DFT results

With r2SCAN+rVV10, we obtain for 4H-CdI2 a mass per unit volume of 5.65 g/cm³, an energy above the convex hull of competing phases of -80 meV per atom and an E_coh per atom of 2.12 eV atom⁻¹. In the lab, it shows a density of 5.67 g/cm³. In the lab, CdI2 (phase not stated) shows a cohesive energy of 1.77 eV per atom.

Calculations on monoclinic Y2TaReN6 (#5) with r2SCAN meta-GGA yield a mean atomic volume of 15 Å³/atom.